Computed values

Q: What does r²SCAN with HSE06 band edges give for a La substitutional on Zn in cubic MgZn3Se4 in No. 215 (ordered alloy, chemical potentials referenced to the elemental phases) (remark: not converged with the cell's size; not checked against measurements)?
A: The midgap formation energy is -1.94 eV and the equilibrium charge state for a mid-gap Fermi level is 1 e.

Task: estimate the rev-vdW-DF2 with HSE06 band edges result for a Cr substitutional on Zr in tetragonal ZrSiO4 in No. 141 (Δμi = 0 for all elements, relative to the elemental phases) (remark: not checked against measurements).
Answer: midgap formation energy 6.56 eV and equilibrium charge state for a mid-gap Fermi level -1 e

Task: estimate the HSE result for the B interstitial in rhombohedral Bi3SbTe6 in No. 166 (ordered alloy, chemical potentials referenced to the elemental phases) (remark: a lower state may be missing; not checked against measurements).
Answer: midgap formation energy 2.01 eV, equilibrium charge state for a mid-gap Fermi level 3 e, formation energy at the VBM for charge state +3 0.93 eV and formation energy at the VBM for charge state +1 1.69 eV

Q: What does rev-vdW-DF2 with HSE06 band edges give for a Si substitutional on Al in cubic InAl3P4 in No. 215 (ordered alloy, chemical potentials referenced to the elemental phases) (remark: not checked against measurements)?
A: The midgap formation energy is 1.16 eV and the equilibrium charge state for a mid-gap Fermi level is 1 e.

Task: estimate the HSE result for interstitial Mg in trigonal Te in P3121 (with the pure elements as reservoirs) (remark: an unsure finite-size correction; a lower state may be missing; not checked against measurements).
Answer: midgap formation energy -0.24 eV

Task: estimate the HSE result for a Fe substitutional on In in tetragonal InAlP2 in No. 115 (Δμi = 0 for all elements, relative to the elemental phases) (remark: a hybrid suits this metal reservoir poorly; not checked against measurements).
Answer: midgap formation energy 0.52 eV, equilibrium charge state for a mid-gap Fermi level -1 e, formation energy at the VBM for charge state 0 0.92 eV and formation energy at the VBM for charge state -1 1.66 eV

Q: What does r²SCAN with HSE06 band edges give for the Al interstitial in C-type Dy2O3 (dopant-favourable growth limit, μ_Al − μ_Al(elemental) = -0.28 eV) (remark: a lower state may be missing; an unsure finite-size correction; the guest's 4f shell is frozen; not checked against measurements)?
A: The midgap formation energy is -0.70 eV.

Q: What does r²SCAN+rVV10 with HSE06 band edges give for a vanadium substitutional on Bi in rhombohedral Bi2Te3 in No. 166 (Δμi = 0 for all elements, relative to the elemental phases) (remark: not checked against measurements)?
A: The midgap formation energy is -0.23 eV and the equilibrium charge state for a mid-gap Fermi level is -1 e.

Task: estimate the r²SCAN with HSE06 band edges result for a Br substitutional on Se in cubic Zn4SeS3 in No. 215 (ordered alloy, chemical potentials referenced to the elemental phases) (remark: not checked against measurements).
Answer: midgap formation energy 0.33 eV and equilibrium charge state for a mid-gap Fermi level 1 e

Q: What does r²SCAN+rVV10 with HSE06 band edges give for an In substitutional on Al in cubic Al4Sb3As in No. 215 (ordered alloy, chemical potentials referenced to the elemental phases) (remark: not checked against measurements)?
A: The midgap formation energy is 0.23 eV and the equilibrium charge state for a mid-gap Fermi level is 0.00 e.

Task: estimate the HSE result for a F substitutional on O in tetragonal Zn2SnO4 in No. 91 (at the 8d position surrounded by 3 Zn and 1 Sn atoms at 2.04 Å on average, taking μ from the elemental phases) (remark: not checked against measurements).
Answer: midgap formation energy -1.84 eV, equilibrium charge state for a mid-gap Fermi level 1 e and formation energy at the VBM for charge state +1 -3.50 eV

Q: What does rev-vdW-DF2 with HSE06 band edges give for a Na substitutional on Ba in rhombohedral BaTiO3 in No. 160 (Δμi = 0 for all elements, relative to the elemental phases) (remark: not checked against measurements)?
A: The midgap formation energy is 3.84 eV and the equilibrium charge state for a mid-gap Fermi level is -1 e.

Q: What does rev-vdW-DF2 with HSE06 band edges give for a Pb substitutional on Be in wurtzite BeO in No. 186 (Δμi = 0 for all elements, relative to the elemental phases) (remark: not converged with the cell's size; not checked against measurements)?
A: The midgap formation energy is 10.23 eV and the equilibrium charge state for a mid-gap Fermi level is 0.00 e.

Q: What does rev-vdW-DF2 with HSE06 band edges give for a Pb substitutional on Al in normal spinel MgAl2O4 (Δμi = 0 for all elements, relative to the elemental phases) (remark: not checked against measurements)?
A: The midgap formation energy is 8.30 eV and the equilibrium charge state for a mid-gap Fermi level is 1 e.

Task: estimate the rev-vdW-DF2 with HSE06 band edges result for a Ba substitutional on Y in monoclinic YAl3N4 in No. 8 (ordered alloy, chemical potentials referenced to the elemental phases) (remark: not checked against measurements).
Answer: midgap formation energy 5.24 eV and equilibrium charge state for a mid-gap Fermi level -1 e

Task: estimate the r²SCAN+rVV10 with HSE06 band edges result for a vanadium substitutional on Cd in wurtzite CdSe (Δμi = 0 for all elements, relative to the elemental phases) (remark: not checked against measurements).
Answer: midgap formation energy -0.12 eV and equilibrium charge state for a mid-gap Fermi level 1 e

Q: What does HSE give for a Re substitutional on B in monoclinic Al7BN8 in No. 8 (ordered alloy, chemical potentials referenced to the elemental phases) (remark: a hybrid suits this metal reservoir poorly; not checked against measurements)?
A: The midgap formation energy is 3.44 eV, the equilibrium charge state for a mid-gap Fermi level is 1 e, the formation energy at the VBM for charge state +4 is -1.58 eV, the formation energy at the VBM for charge state +3 is -1.52 eV, the formation energy at the VBM for charge state +2 is -1.10 eV and the formation energy at the VBM for charge state +1 is 0.92 eV.

Task: estimate the HSE result for Se on O's site in rhombohedral YOF in R-3m (with the pure elements as reservoirs) (remark: not checked against measurements).
Answer: midgap formation energy 5.86 eV, equilibrium charge state for a mid-gap Fermi level 0.00 e, formation energy at the VBM for charge state +4 -1.79 eV, formation energy at the VBM for charge state +2 1.60 eV, formation energy at the VBM for charge state 0 5.86 eV and formation energy at the VBM for charge state -1 11.82 eV

Task: estimate the r²SCAN+rVV10 with HSE06 band edges result for a B substitutional on Sb in monoclinic BiSbTe3 in No. 10 (ordered alloy, chemical potentials referenced to the elemental phases) (remark: an unsure finite-size correction; not checked against measurements).
Answer: midgap formation energy 1.98 eV and equilibrium charge state for a mid-gap Fermi level 0.00 e

Task: estimate the r²SCAN+rVV10 with HSE06 band edges result for an O substitutional on Se in alpha-Bi2Se3 (at the 6c position, 3 × Bi at ⟨d⟩ = 2.85 Å, Δμ = 0 for every species exchanged, relative to its elemental phase) (remark: a lower state may be missing; not checked against measurements).
Answer: midgap formation energy -0.64 eV and equilibrium charge state for a mid-gap Fermi level 0.00 e

Task: estimate the rev-vdW-DF2 with HSE06 band edges result for the Au interstitial in rhombohedral Sb2Te3 in No. 166 (Δμi = 0 for all elements, relative to the elemental phases) (remark: an unsure finite-size correction; a lower state may be missing; not checked against measurements).
Answer: midgap formation energy 1.00 eV and equilibrium charge state for a mid-gap Fermi level 1 e

Task: estimate the HSE result for Ba on Ga's site in zinc-blende GaP in F-43m (with the pure elements as reservoirs) (remark: not checked against measurements).
Answer: midgap formation energy 2.50 eV, equilibrium charge state for a mid-gap Fermi level -1 e, formation energy at the VBM for charge state 0 2.59 eV and formation energy at the VBM for charge state -1 3.63 eV

Q: What does r²SCAN+rVV10 with HSE06 band edges give for Pb on Ge's site in Ge4SeS3 in P-1 (an ordered alloy, on the 2i site with 3 S neighbours at a mean 2.44 Å, with the pure elements as reservoirs) (remark: not checked against measurements)?
A: The midgap formation energy is -0.72 eV and the equilibrium charge state for a mid-gap Fermi level is 0.00 e.

Q: What does HSE give for an Au substitutional on Sc in cubic Sc2O3 (Wyckoff 24d, CN = 6 (O), d_avg = 2.12 Å, μi = μi(elemental phase)) (remark: a hybrid suits this metal reservoir poorly; not checked against measurements)?
A: The midgap formation energy is 10.42 eV, the equilibrium charge state for a mid-gap Fermi level is 0.00 e, the formation energy at the VBM for charge state +2 is 8.09 eV, the formation energy at the VBM for charge state +1 is 9.18 eV, the formation energy at the VBM for charge state 0 is 10.42 eV and the formation energy at the VBM for charge state -1 is 13.55 eV.

Q: What does rev-vdW-DF2 with HSE06 band edges give for an Ag substitutional on Mg in cubic MgZn7Se8 in No. 216 (ordered alloy, chemical potentials referenced to the elemental phases) (remark: not checked against measurements)?
A: The midgap formation energy is 2.98 eV and the equilibrium charge state for a mid-gap Fermi level is -1 e.

Task: estimate the r²SCAN with HSE06 band edges result for a Pb substitutional on Nb in ferroelectric LiNbO3 in No. 161 (Δμi = 0 for all elements, relative to the elemental phases) (remark: not checked against measurements).
Answer: midgap formation energy 7.91 eV and equilibrium charge state for a mid-gap Fermi level -1 e

Task: estimate the rev-vdW-DF2 with HSE06 band edges result for Ir on Zn's site in ZnTe in F-43m (with the pure elements as reservoirs) (remark: not checked against measurements).
Answer: midgap formation energy 3.10 eV and equilibrium charge state for a mid-gap Fermi level 0.00 e

Task: estimate the HSE result for a Pd substitutional on Ge in α-GeSe (Δμi = 0 for all elements, relative to the elemental phases) (remark: a hybrid suits this metal reservoir poorly; not checked against measurements).
Answer: midgap formation energy 0.25 eV, equilibrium charge state for a mid-gap Fermi level -1 e, formation energy at the VBM for charge state 0 0.32 eV, formation energy at the VBM for charge state -1 0.93 eV and formation energy at the VBM for charge state -2 1.80 eV

Task: estimate the r²SCAN+rVV10 with HSE06 band edges result for the Pd interstitial in cubic In4AsP3 in No. 215 (ordered alloy, chemical potentials referenced to the elemental phases) (remark: a lower state may be missing; not checked against measurements).
Answer: midgap formation energy 0.75 eV and equilibrium charge state for a mid-gap Fermi level 0.00 e

Task: estimate the HSE result for a Rh substitutional on Al in cubic Al8SbAs7 in No. 216 (ordered alloy, 16e site, 3 As + 1 Sb neighbours at a mean 2.49 Å, pure elements as reservoirs) (remark: a hybrid suits this metal reservoir poorly; not checked against measurements).
Answer: midgap formation energy 1.81 eV, equilibrium charge state for a mid-gap Fermi level 0.00 e, formation energy at the VBM for charge state +1 1.36 eV, formation energy at the VBM for charge state 0 1.81 eV and formation energy at the VBM for charge state -1 2.94 eV

Q: What does r²SCAN with HSE06 band edges give for a Ni substitutional on Al in cubic InAl3As4 in No. 215 (ordered alloy, chemical potentials referenced to the elemental phases) (remark: not checked against measurements)?
A: The midgap formation energy is 1.98 eV and the equilibrium charge state for a mid-gap Fermi level is -1 e.

Task: estimate the rev-vdW-DF2 with HSE06 band edges result for a vanadium substitutional on Sr in cubic SrTiO3 (Δμi = 0 for all elements, relative to the elemental phases) (remark: not checked against measurements).
Answer: midgap formation energy 2.00 eV and equilibrium charge state for a mid-gap Fermi level 3 e